DFT results

1. NbWCo (Fddd): r²SCAN unscreened plasma energy of free electrons 2.69 eV, least unscreened plasma energy over polarisations 2.11 eV, lowest plasmon 21.32 eV, sunlight absorbed by an opaque piece 38 %, daylight through a 10 nm film 14 %, width of hyperbolic range 0.00 eV
2. orthorhombic TiAuGa2 (Cmcm, no. 63): r²SCAN unscreened plasma energy of free electrons 2.81 eV, least unscreened plasma energy over polarisations 2.17 eV, lowest plasmon 13.88 eV, sunlight absorbed by an opaque piece 43 %, daylight through a 10 nm film 19 %, width of hyperbolic range 0.00 eV
3. V2Ni9Zn (P4/mmm): r²SCAN unscreened plasma energy of free electrons 2.06 eV, least unscreened plasma energy over polarisations 1.89 eV, lowest plasmon 12.12 eV, plasmonic quality −ε1/ε2 at 633 nm 0.24, sunlight absorbed by an opaque piece 31 %, daylight through a 10 nm film 10 %
4. monoclinic Ca3Ni4Al2 (C2/m, no. 12): r²SCAN unscreened plasma energy of free electrons 4.08 eV, least unscreened plasma energy over polarisations 2.33 eV, lowest plasmon 11.72 eV, plasmonic quality −ε1/ε2 at 633 nm 0.37, sunlight absorbed by an opaque piece 39 %, daylight through a 10 nm film 35 %
5. monoclinic Nb3CS3 (P21/m, no. 11): r²SCAN unscreened plasma energy of free electrons 2.71 eV, least unscreened plasma energy over polarisations 1.07 eV, lowest plasmon 21.96 eV, sunlight absorbed by an opaque piece 51 %, daylight through a 10 nm film 29 %, width of hyperbolic range 0.37 eV
6. YbNiGa4 (Cmcm): r²SCAN unscreened plasma energy of free electrons 4.37 eV, least unscreened plasma energy over polarisations 3.10 eV, lowest plasmon 14.27 eV, plasmonic quality −ε1/ε2 at 633 nm 0.23, sunlight absorbed by an opaque piece 34 %, daylight through a 10 nm film 17 %
7. tetragonal Ba4AgAu (P4/mmm, no. 123): r²SCAN unscreened plasma energy of free electrons 2.89 eV, least unscreened plasma energy over polarisations 2.70 eV, lowest plasmon 7.90 eV, plasmonic quality −ε1/ε2 at 633 nm 1.0, sunlight absorbed by an opaque piece 47 %, daylight through a 10 nm film 67 %
8. monoclinic Cs2Se3S2 (C2/m, no. 12): r2SCAN+rVV10 unscreened plasma energy of free electrons 1.70 eV, least unscreened plasma energy over polarisations 0.08 eV, sunlight absorbed by an opaque piece 73 %, daylight through a 10 nm film 58 %, width of hyperbolic range 0.79 eV, mean interband ε2 from 800 to 2500 nm 1.7